Computed values

α-quartz SiO2 [No. 154], complex of hydrogen in an interstitial position and a nitrogen-on-oxygen substitution, charge +1, spin 1/2, about C1 symmetry, nucleus: O with 2 Si at 1.58 to 1.63 Å, 2.7 Å from the atom with the most spin / HSE06 / Fermi contact hyperfine coupling a_iso of ¹⁷O: -1.72 MHz / A_dip(¹⁷O) (A∥ = A_iso + 2A_dip): -6.27 MHz / ¹⁷O quadrupole coupling constant: -5.32 MHz / asymmetry parameter η: 0.25 / Voronoi spin population of the atom: 0.032 electrons / Np↑ − Np↓ in the atom's PAW sphere: 0.030 electrons
gaseous NEtMe2, name: ethyldimethylamine / binary-encounter-Bethe (BEB) theory on Hartree-Fock orbitals with an ωB97M-V threshold (remark: not checked against measurements) / electron-impact ionisation rate coefficient for Maxwellian electrons at kT = 2 eV: 3.6e-16 m³/s / electron-impact ionisation rate coefficient for Maxwellian electrons at kT = 3 eV: 2.5e-15 m³/s / electron-impact ionisation rate coefficient for Maxwellian electrons at kT = 5 eV: 1.6e-14 m³/s / electron-impact ionisation rate coefficient for Maxwellian electrons at kT = 10 eV: 8.6e-14 m³/s
atomic Zn adsorbed on Ru(0001) / rev-vdW-DF2 / ZPE change on adsorption: 0.02 eV / q_ads (Bader): 0.21 e / ΔΦ upon adsorption (1 adsorbate per 1.02 nm²): -0.40 eV / top harmonic vibrational frequency of the adsorbed species: 167 1/cm
interstitial H in amorphous In-Zn-O with an In/Zn atomic ratio of 2/1, 168-atom sample no. 4 / HISS (remark: a learned potential made the glass; not checked against measurements) / position of the (+1/-1) defect level below the bottom of the conduction band (energetically most favourable site for each charge, hydride centres only at -1): -0.77 eV / Ec − E(+1/-1), lowest-energy site for each charge state: -0.61 eV
unsupported 8-cation-layer HfO2 (110) slab cleaved from the monoclinic P21/c phase, with 1 NH3 taken up on each face per 38 Å² cell / one-shot HSE06 on r2SCAN+rVV10 orbitals and geometries (remark: not checked against measurements; sensitive to the arrangement of H; the k-mesh can miss a band edge) / average ionization potential of the two surfaces: 5.54 eV
Ni–Rb pair (neutral atoms, isolated), lowest electronic state found, relative to the separate atoms / scalar-relativistic PBE0 (remark: not checked against measurements) / pair interaction energy at an interatomic distance of 1.2 Å: 40.32 eV / pair interaction energy at an interatomic distance of 1.3 Å: 24.95 eV / pair interaction energy at an interatomic distance of 1.4 Å: 15.25 eV / pair interaction energy at an interatomic distance of 1.5 Å: 9.171 eV / pair interaction energy at an interatomic distance of 1.6 Å: 5.429 eV / pair interaction energy at an interatomic distance of 1.8 Å: 1.856 eV
amorphous InGaZnO4, 12 O atoms (those within 4 Å of the defect) at an O vacancy holding one H (charge +1; as H on metal; the missing O was bonded to 3 In and 1 Zn; nearest metals Zn at 2.1 Å, In at 2.1 Å, In at 2.6 Å, In at 2.8 Å and Ga at 3.0 Å) / r²SCAN (remark: not checked against measurements; a learned potential made the glass; the structure isn't a minimum in HSE06; without the cell's charged background, about 0.2 eV higher per unit of positive charge) / mean initial-state chemical shift in O 1s binding energy with respect to the same sites in the defect-free host: 0.11 eV
ZrHfO4 [No. 7], gold-on-hafnium substitution, polar orthorhombic phase, Hf and Zr in alternate (001) planes, charge -1 / r²SCAN (remark: such values missed their lab check, which had only other elements) / Zr 3d initial-state CLS (binding-energy scale, perfect-crystal reference) of one atom at a distance of 3.3 Å from the defect centre: -0.18 eV / Zr 3d initial-state CLS (binding-energy scale, perfect-crystal reference) of one atom at a distance of 3.4 Å from the defect centre: -0.04 eV / Zr 3d binding energy shift from the defect-free crystal in the initial-state approximation, for one atom 3.5 Å from the defect centre (lower value of 2 site types at this distance): -0.24 eV / Zr 3d BE(defective) − BE(pristine), initial state only, single atom, higher-valued of 2 kinds of site at 3.5 Å from the defect centre: -0.06 eV
missing O atom with F added, near the boundary of amorphous SiO2 on amorphous InGaZnO4, 1.6 Å into the amorphous SiO2 from interface 1 / HSE06 (remark: one site in one model; a nearby site is lower; a lower state of another sort isn't counted; includes a wider rearrangement of the stack; not checked against measurements) / detachment energy of fluorine as a free atom, with the charge state staying at +1: 8.02 eV
H-terminated Si(001)-(2×1), reaction Si3H8(g) + H* → SiH3* + Si2H6(g) (exchange with a surface group; the molecule's Si atom gives one of its own H atoms to the leaving group, and takes the surface's) at a surface Ge atom next to Si, 2.36 nm² cell / RPBE//r2SCAN+rVV10 (remark: not checked against measurements) / adsorption energy prior to reaction, negative for binding: 0.37 eV / reaction energy ΔE, separated reactants → separated products: -0.19 eV / reaction energy from separated reactants to adsorbed products, before desorption: 0.24 eV / desorption energy of the gaseous product: -0.43 eV
the reaction CH3F* → CH3* + F* on Al-terminated Al3Ta(110) / rev-vdW-DF2 (remark: not checked against measurements) / reaction energy with each species adsorbed separately: -2.19 eV
a-Si3N4 with 4.3 NH2/nm² and 4.3 NH/nm², reaction N-H* + Si2Cl6 → N-Si(SiCl3)Cl2* + HCl, 1.16 nm² cell / r2SCAN+rVV10 (remark: this method missed its lab check on barriers; its edge-sharing tetrahedra may be unusually reactive; one patch of a glass that a learned potential made; the slab has a lower form) / ΔETS (vs. separated reactants): -0.54 eV
TiF4/γ-TiAl(110) (Al-terminated) / rev-vdW-DF2 / ZPE change on adsorption: 0.01 eV / q_ads (Bader): -2.13 e / ΔΦ upon adsorption (1 adsorbate per 1.37 nm²): 0.26 eV / top harmonic vibrational frequency of the adsorbed species: 471 1/cm
OH-terminated amorphous Al2O3 (7.2 OH nm⁻²), reaction [CH3O3S]* + MoCl5 → Cl* + [CH3O3S]MoCl4 at a full inhibitor layer of methanesulfonic acid (bound by MeSO3H + OH* → CH3SO3* + H2O; 3.6 per nm²), 1.11 nm² cell, gas at 10 Pa / transition-state theory on HSE06-D3(BJ)//r2SCAN+rVV10 (remark: not checked against measurements; from a constrained structure, not a true saddle; in the adsorbed product the ligand only bridges to the surface; one patch of a glass that a learned potential made; the slab has a lower form; the true top may be higher; with estimated vibrations) / log10 of the reverse rate constant in s⁻¹ at 400 °C: 6.0
aqueous conversion of [Mn(O2)(H2O)4]⁺ (distorted octahedral, quintet, ligand bound by 2 O) to [Mn(O2)(H2O)5]⁺ (pentagonal bipyramidal, quintet, ligand bound by 2 O), balanced by liquid water; ligand, in any protonation state: peroxide / PBE0-D3(BJ)/SMD//B3LYP-D4 with no outer waters (remark: not checked against measurements; spin-contaminated) / ΔG°(25 °C): 14.6 kJ/mol
an isolated pair of neutral K and Fe atoms, lowest electronic state found, classical scattering by the repulsive part of the potential, K striking Fe at rest, by laboratory energy / scalar-relativistic r2SCAN (remark: not checked against measurements) / cross-section for nuclear stopping at an energy of 170 eV: 252 eV Å² / cross-section for nuclear stopping at an energy of 510 eV: 446 eV Å² / cross-section for nuclear stopping at an energy of 1700 eV: 795 eV Å² / cross-section for nuclear stopping at an energy of 5100 eV: 1140 eV Å²